DFT results

Formula	Space group	Case	Theory	Result
Hf8Fe3Ni	P422, no. 89	-	DFT-LDA	average DOS within approximately ±0.4 eV of the Fermi level 0.983 states/eV per atom
Zr2VCr	R-3m, no. 166	on the lattice of Zr2VMo	HISS	average DOS within approximately ±0.4 eV of the Fermi level 0.507 states/eV per atom; spin polarization near the Fermi level -26.26 %; maximum atom-resolved spin moment 3.772 μB
GaAl5N3As3	P3m1, no. 156	-	rMGGAC	average DOS within approximately ±0.4 eV of the Fermi level 0.045 states/eV per atom
Nb2S	P4/nmm, no. 129	-	r2SCAN+D3(BJ)	average DOS within approximately ±0.4 eV of the Fermi level 0.542 states/eV per atom; highest zone-center phonon frequency of the computed cell 357.9 cm⁻¹
In5N2PAs2	Imm2	-	r2SCAN+SOC	average DOS within approximately ±0.4 eV of the Fermi level 0.035 states/eV per atom
ZrMoS4	Pmmn, no. 59	-	r2SCAN+D3(BJ)	average DOS within approximately ±0.4 eV of the Fermi level 0.538 states/eV per atom
Hf2VS2Se3Te	Cm, no. 8	-	DFT-LDA	average DOS within approximately ±0.4 eV of the Fermi level 0.495 states/eV per atom; spin polarization near the Fermi level 26.81 %; maximum atom-resolved spin moment 1.136 μB
Cd3SnSe4	Pm-3m	-	GGA-PBEsol	average DOS within approximately ±0.4 eV of the Fermi level 0.168 states/eV per atom; G_VRH 30.42 GPa; Hill-averaged Young's modulus 79.42 GPa; highest zone-center phonon frequency of the computed cell 152.7 cm⁻¹; alloy formation enthalpy from the Fm-3m parent compounds CdSe and SnSe -8.666 meV per atom; Voigt-Reuss-Hill Poisson ratio ν_VRH 0.305
Co4Ni2Al3In3	I4/mmm, no. 139	-	r²SCAN	average DOS within approximately ±0.4 eV of the Fermi level 0.499 states/eV per atom; spin polarization near the Fermi level -11.62 %; highest zone-center phonon frequency of the computed cell 292.6 cm⁻¹; maximum atom-resolved spin moment 0.909 μB; alloy formation enthalpy from the P4/mmm parent compounds Co2NiAl3 and Co2NiIn3 80.27 meV per atom
Hf2Zr3NbN6	P-62m, no. 189	-	GGA-PBEsol	average DOS within approximately ±0.4 eV of the Fermi level 0.317 states/eV per atom; G_VRH 160.9 GPa; Hill-averaged Young's modulus 405.1 GPa; C11 529.8 GPa; C12 154.0 GPa; C13 147.8 GPa
AuAg2In	F222	-	vdW-DF-cx	average DOS within approximately ±0.4 eV of the Fermi level 0.293 states/eV per atom
InScTi2Ag2	I4mm, no. 107	-	HSE	average DOS within approximately ±0.4 eV of the Fermi level 0.551 states/eV per atom; spin polarization near the Fermi level 2.91 %; maximum atom-resolved spin moment 1.472 μB
Ti3WAl2	P4/mmm, no. 123	-	vdW-DF-C09	average DOS within approximately ±0.4 eV of the Fermi level 0.724 states/eV per atom
Ta3NbV4Al4	Pmm2	-	optB86b-vdW	average DOS within approximately ±0.4 eV of the Fermi level 0.859 states/eV per atom
In6S2Se2Te5	C2/m, no. 12	-	r2SCAN+D3(BJ)	average DOS within approximately ±0.4 eV of the Fermi level 0.208 states/eV per atom
GdCoSi3	Fmm2	-	GGA-PBEsol	average DOS within approximately ±0.4 eV of the Fermi level 0.353 states/eV per atom; spin polarization near the Fermi level -12.40 %; maximum atom-resolved spin moment 6.917 μB